DFT results

Q: What does DFT-HSE06 give for LuCuAs2 [P4/nmm, tetragonal] (remark: doubtful: it includes the strain energy of another functional's geometry)?
A: The formation energy per atom is -0.89 eV atom⁻¹.

Task: estimate the SOGGA result for TiSiC2 [P-4m2, tetragonal].
Answer: formation energy per atom 0.00 eV atom⁻¹

Task: estimate the DFT-r2SCAN result for Pt8Te [I4/mmm, tetragonal].
Answer: formation energy per atom 0.03 eV atom⁻¹

Task: estimate the DFT-HSE06 result for Sr2ScBiO6 [R-3].
Answer: formation energy per atom -2.48 eV atom⁻¹

Task: estimate the DFT-r2SCAN result for Ba2Zn3In4Sn [P-4m2, tetragonal].
Answer: formation energy per atom -0.42 eV atom⁻¹

Task: estimate the PET-MAD-S 1.6 (machine-learned potential) result for Na4Cd4As3P [P-43m, cubic].
Answer: formation energy per atom -0.47 eV atom⁻¹

Task: estimate the DFT (LDA) result for VSe2 [C2/m] (remark: doubtful: it includes the strain energy of another functional's geometry).
Answer: formation energy per atom -0.73 eV atom⁻¹

Q: What does SOGGA give for Pt3RhAl4 [Im-3m, cubic]?
A: The formation energy per atom is -0.95 eV atom⁻¹.

Q: What does DFT-HSE06 give for HfZrV2C3N [P2/m, monoclinic]?
A: The formation energy per atom is -0.94 eV atom⁻¹.

Task: estimate the DFT-r2SCAN result for Zr6ZnBiSb [P-6, hexagonal].
Answer: formation energy per atom -0.52 eV atom⁻¹

Q: What does DFT-r2SCAN give for Mo2WZrS6Te2 [Cm] (remark: doubtful: it includes the strain energy of another functional's geometry)?
A: The formation energy per atom is -0.87 eV atom⁻¹.

Task: estimate the DFT-HSE06 result for CaMgCu [P-62m, hexagonal] (remark: doubtful: it includes the strain energy of another functional's geometry).
Answer: formation energy per atom -0.10 eV atom⁻¹

Q: What does SCAN give for Li5SbO5 [C2/m] (remark: doubtful: it includes the strain energy of another functional's geometry)?
A: The formation energy per atom is -2.10 eV atom⁻¹.

Q: What does DFT-r2SCAN give for Ni4GeSi3 [Cmc21]?
A: The formation energy per atom is -0.41 eV atom⁻¹.

Task: estimate the MACE-MPA-0 (machine-learned potential) result for CdGa2HfO6 [P-3m1].
Answer: formation energy per atom -2.27 eV atom⁻¹

Task: estimate the PET-OMat-S (machine-learned potential) result for CaRhZn2 [Cmcm, orthorhombic].
Answer: formation energy per atom -0.41 eV atom⁻¹

Q: What does DFT-HSE06 give for YScTa2Ir4Sb3P [Pm, monoclinic]?
A: The formation energy per atom is -0.96 eV atom⁻¹.

Q: What does r²SCAN+rVV10 give for a 2D sheet of Pt3TiTeSe7 [Cm, monoclinic] (1 monolayer)?
A: The formation energy per atom is -0.52 eV atom⁻¹.

Q: What does PET-OMAD-S (machine-learned potential) give for TiNb2Mo [Fm-3m]?
A: The formation energy per atom is -0.06 eV atom⁻¹.

Q: What does WC give for NbNiGe [Pnma, orthorhombic] (remark: doubtful: it includes the strain energy of another functional's geometry)?
A: The formation energy per atom is -0.53 eV atom⁻¹.

Q: What does DFT-r2SCAN give for HfTa2Zr3GaBi2 [Amm2]?
A: The formation energy per atom is -0.30 eV atom⁻¹.

Task: estimate the DFT-PBEsol result for IrPtCo6Ni2 [Pm, monoclinic].
Answer: formation energy per atom 0.07 eV atom⁻¹

Q: What does BEEF-vdW give for Ru3CuAl8 [Immm, orthorhombic] (remark: doubtful: it includes the strain energy of another functional's geometry)?
A: The formation energy per atom is -0.52 eV atom⁻¹.

Task: estimate the TM result for In4BiSb3O8 [R-3m, rhombohedral] (remark: doubtful: it includes the strain energy of another functional's geometry).
Answer: formation energy per atom -1.32 eV atom⁻¹

Q: What does optB88-vdW give for SrLa4 [I4/mmm, tetragonal] (remark: doubtful: it includes the strain energy of another functional's geometry)?
A: The formation energy per atom is 0.04 eV atom⁻¹.

Q: What does OFR2 give for Ba2Cd [I4/mmm] (remark: doubtful: it includes the strain energy of another functional's geometry)?
A: The formation energy per atom is -0.23 eV atom⁻¹.

Q: What does LAK give for SrY2O4 (strontium yttrate) [Fd-3m, cubic]?
A: The formation energy per atom is -3.67 eV atom⁻¹.

Task: estimate the DFT-r2SCAN result for TaNbSnO6 [C2, monoclinic].
Answer: formation energy per atom -2.66 eV atom⁻¹

Q: What does r²SCAN+rVV10 give for TiMo2TaS8 [P-6m2]?
A: The formation energy per atom is -1.19 eV atom⁻¹.

Q: What does rVV10 give for a 2D sheet of BiSeI (bismuth selenide iodide) [P2_1/m, monoclinic] (1 monolayer)?
A: The formation energy per atom is -0.50 eV atom⁻¹.

Task: estimate the DFT-HSE06 result for Ti2NbRh3 [P4/mmm, tetragonal] (remark: doubtful: it includes the strain energy of another functional's geometry).
Answer: formation energy per atom -0.81 eV atom⁻¹

Q: What does DFT-r2SCAN give for HfZr3Ti4Ge4 [Amm2, orthorhombic]?
A: The formation energy per atom is -0.78 eV atom⁻¹.